Simulation summary

trigonal Br9 Cd2 Mn1 Rb3 in P-3m1, No. 164 by r2SCAN+U+rVV10 shifted to the HSE06 gap -> computed blueshift of the absorption onset from the bandgap 0.98 eV, lowest photon energy with direct absorption coefficient α_dir ≥ 10 μm⁻¹ 4.31 eV, direct optical absorption coefficient α at λ = 589 nm 0.00 per μm, maximum theoretical PV efficiency for a 0.5-micrometer-thick absorber (direct absorption only) 2.8 %
MnFeGe in Pmmn by r2SCAN (remark: metallic, and in good metals electrons carry most of the heat) -> ratio of bulk to shear moduli (K/G) 1.89, longitudinal acoustic velocity 5.17 km/s, transverse speed of sound 2.88 km/s, average sound speed v_avg 3.21 km/s, θ_D 398 K, minimum lattice thermal conductivity κ_min 1.1 W/m·K
tetragonal Ag1 Au1 Mg2 in P4/mmm, No. 123 by r2SCAN -> R(450 nm) 81 %, R(550 nm) 85 %, R(633 nm) 85 %, R(650 nm) 85 %
rhombohedral Ga2 Rh1 Sc4 Zn1 in R-3m, No. 166 by r2SCAN -> second-order elastic constant C11 170 GPa, second-order elastic constant C12 69.4 GPa, second-order elastic constant C13 51.3 GPa, second-order elastic constant C33 197 GPa, second-order elastic constant C44 39.0 GPa, second-order elastic constant C14 -19.8 GPa
orthorhombic Au1 In5 Pd6 in Immm, No. 71 by r2SCAN -> electron occupation of the 5p subshell per indium atom 2.1, occupied In 5p band centre relative to E_F -3.85 eV
KBeMnTe3 in Cmcm by r2SCAN+rVV10 -> closest Be–Te contact distance 2.44 Å, closest Mn–Te contact distance 2.81 Å, closest K–Te contact distance 3.51 Å
monoclinic F1 I1 Te1 Tl4 in P21/m, No. 11 by r2SCAN+rVV10 -> V_zz(Te) 4.22 ×10²¹ V/m², η_Q(Te) 0.31, V_zz(I) 5.26 ×10²¹ V/m², η_Q(I) 0.87, size of the I NMR quadrupolar coupling C_Q 87.4 MHz, highest-frequency I NQR line 23.6 MHz
rhombohedral F12 Ni3 Pd1 Rb2 in R-3m, No. 166 by r2SCAN+U shifted to the HSE06 gap -> computed blueshift of the absorption onset from the bandgap 0.06 eV, lowest photon energy with direct absorption coefficient α_dir ≥ 10 μm⁻¹ 3.17 eV, direct optical absorption coefficient α at λ = 589 nm 1.9 per μm, maximum theoretical PV efficiency for a 0.5-micrometer-thick absorber (direct absorption only) 22.8 %
rhombohedral Al2 Ni7 Y3 in R-3m, No. 166 by r2SCAN -> imaginary part of the interband dielectric function at 3 eV 11, imaginary part of the interband dielectric function at 5 eV 6.7
monoclinic Sb3 Se4 in C2/m, No. 12 by r2SCAN+rVV10 -> second-order elastic constant C11 48.3 GPa, second-order elastic constant C12 27.6 GPa, second-order elastic constant C13 34.3 GPa, second-order elastic constant C22 68.4 GPa, second-order elastic constant C23 23.7 GPa, second-order elastic constant C33 45.9 GPa
CaY3Au4 in R-3m by r2SCAN -> Ca-3d N(E_F) per eV per Ca atom 0.36, Y-4d N(E_F) per eV per Y atom 0.69, Au-5d N(E_F) per eV per Au atom 0.074
orthorhombic Ir1 O6 Pb2 in Pnnm, No. 58 by HSE06 -> computed smallest direct gap 0.33 eV